Ti-doped antipolar orthorhombic Pbca ZrO₂ with 6.25% of the cation sites occupied by Ti, film constrained in plane to the (111) net of the polar phase, biaxially strained by +1%, own lowest-energy orientation, alloy modeled by one Zr₃₀Ti₂O₆₄ SQS by r²SCAN+rVV10 (remark: not checked against measurements) → ΔE vs. polar Pca21 film -0.2 meV per formula unit
wurtzite GaN with Li on 16.7% of the cation sites and Nb on 16.7% of the cation sites, stress-free, one quasi-random Ga32Li8Nb8N48 cell by r²SCAN+rVV10 → density 5.446 g/cm3
antipolar orthorhombic (Pbca) ZrO2 with Y on 6.25% of the cation sites and compensating vacancies on 1.56% of the O sites, clamped to the polar phase's (111) plane at +2% biaxial strain, in its own lowest orientation, one quasi-random Zr30Y2O63 cell by r²SCAN+rVV10 (remark: not checked against measurements) → shortest lattice parameter of the pseudocubic cell 5.100 Å, intermediate pseudocubic lattice constant 5.151 Å, longest pseudocubic lattice parameter 5.307 Å
atomic C adlayer on W(110), surface cell area 1.14 nm² by rev-vdW-DF2 → surface work function at 0.9 adsorbates/nm² 5.04 eV, adsorbate Bader charge, averaged over the adlayer, at 0.9 adsorbates/nm² -1.44 e, surface work function at 3.5 adsorbates/nm² 5.04 eV, adsorbate Bader charge, averaged over the adlayer, at 3.5 adsorbates/nm² -1.35 e
outward diffusion of N at the Si-terminated MnP-type RhSi(011) surface, axes b < a < c, 1.3 N atoms/nm², from its most stable site 2.15 to 4.3 Å deep to that up to 2.15 Å deep by RPBE on rescaled rev-vdW-DF2 geometries (remark: not checked against measurements; a whole plane shifted sideways, so it may depend on the slab's size) → overall classical barrier height (ZPE excluded) 1.06 eV
pair of neutral Ne and Cu atoms in vacuum, zero of energy at infinitely separated atoms, lowest electronic state obtained by scalar-relativistic PBE0 (remark: not checked against measurements) → interaction energy at a separation of 0.45 Å 771.5 eV, interaction energy at a separation of 0.5 Å 559.5 eV, interaction energy at a separation of 0.6 Å 314.5 eV, interaction energy at a separation of 0.7 Å 189.0 eV, interaction energy at a separation of 0.8 Å 117.3 eV, interaction energy at a separation of 0.9 Å 72.09 eV
gas-phase formation of TaHI₄ and AlH₂I from TaI₅ and AlH₃ via ligand exchange by transition-state theory with Eckart tunneling on PW6B95-D3(BJ)//ωB97X-D3(BJ) (remark: not checked against measurements; in ωB97M-V at 300 °C it's limited by collisions, so only an upper bound; overstated, as the saddle lies below the reactants) → common logarithm of the high-pressure limiting rate coefficient in cm³ molecule⁻¹ s⁻¹ at 100 °C -9.4, common logarithm of the high-pressure limiting rate coefficient in cm³ molecule⁻¹ s⁻¹ at 200 °C -9.3, common logarithm of the high-pressure limiting rate coefficient in cm³ molecule⁻¹ s⁻¹ at 300 °C -9.3, common logarithm of the high-pressure limiting rate coefficient in cm³ molecule⁻¹ s⁻¹ at 400 °C -9.3
Si0.5Ge0.5(100)-(2×1), with one F on each dimer atom, etch step F2(g) → F (on a further Ge) + F (on its neighbour Ge and a further Ge), with the surface's Ge-Ge parted (the first reaction of F2 near the Si-Ge back bond of (*Ge)2SiF2; once the site has reacted with 1 F2), at a site where one Ge atom starts bonded to Si at 2.37, Ge at 2.43, Ge at 2.44, Ge at 2.44 Å, 1.22 nm² cell by RPBE//r²SCAN+rVV10 (remark: not checked against measurements; one random arrangement of the alloy) → E_ads of the reactant prior to reaction (more negative = stronger binding) 0.19 eV, ΔE from the separated reactants to the product -3.79 eV
the reaction Zn(acac)* → Zn* + acac* on Cu(111), acac: acetylacetonate by RPBE//rev-vdW-DF2 → ETS − EIS, with the adsorbed reactant as initial state 1.46 eV
the reaction CH3NCH* → CH3NC* + H* on Si-terminated C49-TiSi2(021) (axes a < c < b) by RPBE//rev-vdW-DF2 → ETS − EIS, with the adsorbed reactant as initial state 0.96 eV
scission of surface-bound Al(CH₃)₃Cl into surface-bound Al(CH₃)₂Cl and CH₃ on Ru(0001) by optB88-vdW//rev-vdW-DF2 (remark: the same calculation in rev-vdW-DF2 missed its lab check; a bond is so stretched that an adsorbate may be little more than its pieces; the path may not begin at the reactant's pose; only an estimate, as no saddle converged; further bonds break past the saddle) → ETS − EIS, with the adsorbed reactant as initial state 1.23 eV
Mo(110)/a-SiO₂/Mo(110) stack with 1.8 extra O atoms per nm², O atom (bonded to 1 Si at 1.66 Å and 2 Mo at 2.11 to 2.29 Å; 1.7 Å into the amorphous SiO2 from the electrode's outer plane) in a stack by r²SCAN ΔSCF (remark: atoms' shifts narrowly missed their lab check; one small model of the interface; the stack has a lower, rebuilt form; the oxide's binding energies are probably too high) → O 1s core-level binding energy referenced to EF and calibrated against one experimental peak 530.47 eV
initially clean Ir(111) after adsorption of 1.3 I atoms per nm², reaction HI(g) → I(surface) + 1/2 H2(g), 0.76 nm² surface cell by RPBE//r²SCAN+rVV10 (remark: r2SCAN+rVV10 missed its lab check) → integral reaction energy at this coverage, averaged from zero coverage -1.30 eV
the first transition state in the aqueous cleavage of the Si-O bond of Si(OSi(OH)3)(OH)2-OSi(OH)3 (a cluster model of SiO2) by HF, 3 further explicit waters, etchant at 1 mol/L, associative path; at this point: Si-F forms by ωB97M-V/SMD//B3LYP-D4 → Wiberg bond order (WBO) of the silicon–oxygen bond to the leaving group 0.67, IAO partial charge of the central Si 1.92 e, IAO charge on the leaving O -1.02 e, Wiberg index for the partially formed Si-F bond 0.23
second transition state in the aqueous cleavage of the B-O bond of B(OH)2-OSi(OH)3 (a cluster model of borosilicate glass) by water (helped by F⁻), 3 further explicit waters, etchant at 1 mol/L, associative path; at this point: H transfer by B3LYP-D4/C-PCM → boron–oxygen separation along the bond to the leaving group 1.457 Å, imaginary frequency magnitude 651 cm-1
rutile TiO2, (001) film clamped to the lattice of WO2, space group I-4, the ideal rutile cell's axes a ≤ b, single domain at 0 K and fixed strain by r²SCAN+rVV10 with PBEsol's Born charges and ε∞ (remark: this method missed its lab check; undoped rutile TiO2 comes out much too soft) → mean static relative permittivity 49.2, static εr perpendicular to the film surface 73.5, static εr (E ∥ a) 37.0, static permittivity in the b direction 37.0, c-axis static κ 73.5
gas-phase dissociative ionization e⁻ + Sn(OH)(OiPr) → Sn(OiPr)⁺ + OH + 2 e⁻ by r²SCAN-D4//ωB97X-D3(BJ) (remark: not checked against measurements) → thermodynamic threshold energy at 0 K 10.37 eV
gas-phase dissociative electron attachment e⁻ + SnH3Me → SnH2Me + H⁻ by B2GP-PLYP-D3(BJ)//ωB97X-D3(BJ) (remark: not checked against measurements) → thermodynamic threshold energy at 0 K 2.65 eV
Al₂O₃ layer on the (0001) surface of GaN, O atom (bonded to 3 Al at 1.84 to 1.90 Å; 4.2 Å from the defect's centre; 5.3 Å into the amorphous Al2O3 from the interface at the N face (000-1) of GaN) at an O vacancy (charge +2; 4.8 Å into the amorphous Al2O3 from the interface at the Ga face (0001) of GaN) in a stack by r²SCAN ΔSCF on HSE06 geometries (remark: atoms' shifts narrowly missed their lab check; one small model of the interface; the glass has partly ordered; includes a wider rearrangement of the stack) → O 1s CLS vs. the same atom with the defect absent 1.09 eV
clean Mo(110) surface, S atom (bonded to 2 H, and to 2 Mo of the surface) of intact adsorbed H2S, θ = 0.89 nm⁻² by PBEsol ΔSCF on r²SCAN+rVV10 geometries (remark: not checked against measurements; at best metastable, as a reacted form is lower) → S 2p3/2 chemical shift from sulfur bonded to 2 H in the free H₂S molecule, vacuum-referenced by adding the adsorbate-free surface's work function -1.28 eV
dried amorphous SiO2, with strained, exposed Si and 1.4 free OH per nm², Hf atom (in C11H13Hf; bonded to 11 C, and to O of the surface) of reacted HfCp2Me2 (split into C11H13Hf (on O) and CH3 (on Si)), coverage 0.69 per nm² by HSE06 ΔSCF on r²SCAN+rVV10 geometries (remark: its lab check passed, but had no case like this; one small patch, and a learned potential made the glass; the surface is metastable, as it has a lower form; its calibration, in a metal, may not carry over; other products may be lower; less sure for a transition metal in a compound) → Hf 4f7/2 core-level binding energy (CLBE, from the surface's pre-adsorption vacuum level, aligned to one measured peak) 21.24 eV
4H-carborundum, point defect Si(C), 4H polytype, charge +1, spin 1/2, on the quasi-cubic site of C, about C1 symmetry, nucleus: Si with 4 Si at 2.16 to 2.22 Å, part of the defect and with the most spin by r²SCAN on HSE06 geometries (remark: the isotropic part lacks core polarization) → isotropic hyperfine constant a(²⁹Si) -26.7 MHz, anisotropic ²⁹Si hyperfine constant b (A∥ = a + 2b) -38.7 MHz
amorphous mixed oxide of indium, gallium and zinc in the atomic proportions 1:3:6, O atom (bonded to 1 In, 1 Ga and 1 Zn; 1.69 Å from the defect) at interstitial H (charge -1; as a hydroxyl; nearest metals Ga at 2.3 Å, Zn at 2.4 Å, Zn at 2.7 Å, Zn at 2.8 Å and In at 3.0 Å) by r2SCAN (remark: such values missed their lab check; a learned potential made the glass; metals trap two of the electrons, and in HSE06 such forms are almost never as stable as charge +1) → ¹⁷O quadrupolar coupling constant C_Q 2.84 MHz, quadrupolar asymmetry 0.87
the aqueous cleavage of the Si-Si bond of Si(SiH3)F2-SiH3 (a cluster model of silicon) by water (helped by F⁻), 3 further explicit waters, etchant at 1 mol/L, associative path by LC-ωPBE-D3(BJ)/SMD//B3LYP-D4 (remark: this method missed its lab check) → Gibbs free energy of activation ΔG‡ at 25 °C for the greatest climb from the reactants or any previously reached minimum (whether or not on the path) 82.9 kJ/mol, log10 k (Eyring, per bond, k in s⁻¹, 25 °C, 1 M etchant) -1.7